1. Pd₄Ni₂SnGe₂ [Pm, no. 6]: r2SCAN mean distance from Ge to its 9 nearest neighbours 2.517 Å, mean distance from Sn to its 9 nearest neighbours 2.704 Å
2. RuNiSi₄ [Cmmm, no. 65], iridium substituting for ruthenium, under +3% of biaxial strain in the (110) plane ({100} on the underlying cubic axes), 1 in 4: PBE density of states within about 0.4 eV of the Fermi level 0.314 states/eV per atom
3. (100)-oriented ordered PdGe₀.₅Si₀.₅ surface [P2₁, no. 4], 4.9 Å film: PBEsol density of states within about 0.2 eV of the Fermi level 0.254 states/eV per atom
4. (110)-oriented 3C-carborundum surface [F4̄3m, no. 216], 7.7 Å film, hydrogen-capped: LDA ionization potential 5.28 eV
5. CoCu [P2/m]: PET-OMat-S (machine-learned potential) bulk modulus 169 GPa
6. Sr₄Al₃GaSi₄H₄ [P3m1, no. 156]: revPBE (remark: doubtful: it includes the strain energy of another functional's geometry) energy of formation -0.38 eV per atom
7. Cs₂PbGeI₄Br₂ [I4/mmm, no. 139]: PET-OMat-S (machine-learned potential) volume 44.8 Å³ per atom
8. (100)-oriented zirconium silicon sulfide surface [P4/nmm, no. 129], 5.3 Å film: PBE (remark: doubtful: it includes the strain energy of another functional's geometry) surface energy 1.76 J/m²
9. (110)-oriented rock-salt lead monoselenide surface [Fm3̄m, no. 225], 13.1 Å film: r2SCAN electron affinity 3.76 eV [expt.: PbSe (Fm-3m): electron affinity = 4.2 eV]
10. HfTiO4 [C2/m]: r2SCAN lattice constant a 12.63 Å, lattice constant b 3.851 Å, lattice constant c 6.761 Å, density 6.123 g/cm³, mean distance to the nearest neighbour 1.903 Å, β of the conventional cell 106.7 ° [expt.: HfTiO4 (Pbcn): density = 7.21 g/cm³]
11. Al₄HfZrC₅ [Cm, no. 8]: PBE lattice constant a 5.787 Å, lattice constant b 3.341 Å, lattice constant c 13.82 Å
12. (112̄0)-oriented niobium(II) sulfide surface [P6̄m2, no. 187], 9.8 Å film: r2SCAN surface energy 1.33 J/m²